Hf$_{4}$SnS$_{5}$Se$_{5}$ (No. 156); SevenNet-0+D3(BJ) (machine-learned potential); V/N: 23 Å³ per atom
YLu$_{2}$Sc$_{3}$Pd$_{6}$ (No. 71), -0.5% uniaxial deformation along [001]; HSE06; V/N: 19 Å³ per atom
Ti3WRu3Co (P4mm); PBEsol; V/N: 14 Å³ per atom
YNi$_{4}$B (No. 191), 10 GPa; r2SCAN; V/N: 12 Å³ per atom